Calculated properties

- monoclinic VWP₄ (Cm, no. 8): r2SCAN magnetisation 0.079 T, spin polarisation at Fermi level 6 %
- monoclinic FePd₆Pt₃ (P2₁/m, no. 11): r2SCAN magnetisation 0.49 T, spin polarisation at Fermi level -36 %
- monoclinic Rb₄NaPu₃O₈ (C2/m, no. 12): r²SCAN+U magnetisation 0.53 T
- Ba6PtZn2 (P21/c): r2SCAN magnetisation 0.002 T, spin polarisation at Fermi level 12 %
- tetragonal Ba₂LaRh₄Sb₃ (P4̄m2, no. 115): r2SCAN magnetisation 0.031 T, spin polarisation at Fermi level 2 %
- monoclinic Na₂CrF₄ (P2₁/c, no. 14): r²SCAN+U magnetisation 0.53 T
- orthorhombic Na₂InMoF₈ (Cmmm, no. 65): r²SCAN+U magnetisation 0.21 T
- hexagonal Mn (P6₃/mmc, no. 194): r2SCAN magnetisation 0.40 T, spin polarisation at Fermi level 2 %
- tetragonal Mn₆AlSi (P4/mmm, no. 123): r2SCAN magnetisation 0.35 T, spin polarisation at Fermi level -77 %
- triclinic Y₄MgCr₃O₁₂ (P1̄, no. 2): r²SCAN+U magnetisation 0.11 T
- orthorhombic Tl₂SrNpF₈ (Pmmm, no. 47): r2SCAN magnetisation 0.16 T
- tetragonal Mn₃Pd₁₂Pt (P4/mmm, no. 123): r2SCAN magnetisation 0.80 T, spin polarisation at Fermi level -48 %